Task: estimate the GGA-PBEsol result for InScAl2O6(010) surface (No. 14) (5.1-Å-thick slab).
Answer: E_vac − E_VBM 6.3 eV

Q: What does GGA-PBE give for hexagonal Na3Bi(0001) surface (No. 194) (9.6-Å-thick slab) (remark: doubtful: it includes the strain energy of another functional's geometry)?
A: The E_surf is 0.2 J/m2.

Q: What does GGA-PBEsol give for CSi3 (P-4m2)?
A: The unit cell dimension a is 3.415 Å and the c-axis lattice parameter is 5.002 Å.

Task: estimate the PBE+D3(BJ) result for a 2D sheet of ordered PtSe1.5Te0.5 (No. 156) (2 layers thick).
Answer: average nearest-neighbor distance 2.565 Å, separation of the outermost nuclei along the surface normal 17.38 Å and mean interlayer spacing ⟨d⟩ 9.764 Å

Q: What does GGA-PBEsol give for indium at the germanium position in ilmenite-type MnGeO3 (on 1 of 8 sublattice sites)?
A: The unit cell dimension a is 5.069 Å, the c-axis lattice parameter is 14.25 Å, the avg. dopant–NN distance (6 neighbors) is 2.141 Å and the change in average atomic volume is 1.010 %.

Q: What does PBEsol0 give for ordered Hf0.5Ti0.5Si4C5 (No. 8)?
A: The computed electronic band gap is 2.5 eV.

Q: What does GGA-PBEsol give for CrMnTe2(10-10) surface (No. 164) (10.6-Å-thick slab)?
A: The E_surf is 0.6 J/m2.

Task: estimate the GGA-PBEsol result for arsenic at the germanium position (site 1 of 3) in ordered Ge0.75Si0.25 (No. 187) (on 1 of 24 sublattice sites).
Answer: energy of substitution 0.3 eV

Q: What does revPBE+D3(BJ) give for CsKAgSbCl6 (No. 216)?
A: The aggregate shear-wave velocity V_S is 1.774 km s⁻¹ and the Debye characteristic temperature from elastic data is 189.2 K.

Task: estimate the GGA-PBE result for a neutral H interstitial in α-LiGaO2 (R-3m) (28-atom cell, from the pure elements) (remark: doubtful: it includes the strain energy of another functional's geometry).
Answer: defect formation energy 3.5 eV

Task: estimate the GGA-PBE result for BeGeAs2(11-20) surface (No. 160) (9.7-Å-thick slab).
Answer: E_surf 0.7 J/m2

Q: What does GGA-PBEsol give for oxygen at the nitrogen position (site 2 of 3) in HfZr3CN3 (No. 160) (on 1 of 12 sublattice sites)?
A: The N(E) within ~0.4 eV of E_F is 0.271 states/eV per atom.

Task: estimate the PBE+D3(BJ) result for ordered W0.5Mo0.5S1.25Se0.75 (No. 6).
Answer: average distance d_avg from W to the 6 nearest atoms 2.456 Å

Q: What does GGA-PBEsol give for the (110) surface of NbP (I41md) (5.9 Å film)?
A: The work function is 3.9 eV.

Task: estimate the GGA-PBE result for WC-type MoN(11-20) surface (7.2-Å-thick slab).
Answer: average nearest-neighbor distance 2.122 Å, film thickness measured between the outermost atomic centers 5.617 Å and shortest interatomic contact 2.069 Å

Task: estimate the LDA result for a film with its surfaces parallel to the (110) planes of CoTi (t ≈ 8 Å, outermost Ti atoms replaced with Pt).
Answer: N(E) within ~0.2 eV of E_F 1.435 states/eV per atom, spin polarisation in the vicinity of the Fermi level -55.19 % and maximum local spin moment 1.399 Bohr magnetons